Q: What does r2SCAN on HSE06 geometries give for Sn incorporated on the La sublattice in hexagonal lanthanum(III) oxide (P-3m1, no. 164) (charge 0, spin 1/2, about C3v symmetry, nucleus: La with 7 O at 2.35 to 2.71 Å, 3.63 Å from the atom with the most spin, mean of 3 alike) (remark: this charge is never the stable one)?
A: The site spin magnetisation (Voronoi-cell integration) is 0.003 electrons.

Task: estimate the PBE0-D3(BJ)//ωB97X-D3(BJ) result for the gas-phase oxidative addition Ru(CH3)Cp(CO) + CH3CH2I → Ru(C2H5)(CH3)CpI(CO) (remark: the same calculation in ωB97M-V missed its lab check on transition metals' reaction enthalpies).
Answer: ΔH$_r$(T = 298 K) -101.6 kJ mol⁻¹